DFT results

[PBEsol] NbMoSe4, two-dimensional structure, isotropic in-plane strain of -0.8%: computed band gap = 0.00 eV
[PBE] K3Cl2Br (space group P-6m2, #187), constrained to the Rb3Cl2Br lattice: lowest zone-center optical phonon frequency (negative if imaginary) = 31.60 cm⁻¹, average high-frequency dielectric constant = 2.231
[HSE03] Sn2HfTiO6 (space group Amm2, #38): computed minimum direct band gap = 2.763 eV
[PET-MAD-S 1.6 (machine-learned potential)] TaNbP2 (space group Imm2, #44): volume = 15.8 Å³ per atom
[PET-OMAD-S (machine-learned potential)] Ge3Si (space group P-3m1, #164), under uniaxial strain of +0.8% in the [0001] direction: volume = 22.1 Å³ per atom
[r2SCAN] Pd4Ni3 (space group R-3m, #166), non-spin-polarized (remark: doubtful): DOS near EF (about ±0.4 eV) = 1.760 states/eV per atom
[SevenNet-l3i5+D3(BJ) (machine-learned potential)] ScLuO3 (space group P3m1), +1.6% biaxial strain in the (0001) plane: E_strain = 5.415 meV/atom, average in-plane normal stress (+ tensile, − compressive) = 4.546 GPa
[PBE] HgZnSSe (space group R3m): lattice parameter a = 4.147 Å, unit cell dimension c = 20.32 Å, theoretical density = 6.206 g cm⁻³, average nearest-neighbour interatomic distance = 2.446 Å
[r2SCAN] K2PtC2 (space group P-3m1): volume = 23.8 Å³ per atom
[PBE] WTiSe3Te, two-dimensional structure, isotropic in-plane strain of +0.75%: average nearest-neighbour interatomic distance = 2.593 Å, vertical distance between the top and bottom atoms = 3.512 Å, min. W–1NN distance = 2.557 Å, longest center-to-vertex distance in the W coordination polyhedron = 2.748 Å
[rVV10] HfSeTe, two-dimensional structure: electron affinity = 4.77 eV
[PBE+D3(BJ)] PtBi2 (space group I4/mmm, #139), (001)-plane biaxial strain: +1%: ε⊥ (normal to the (001) plane) = -1.181 %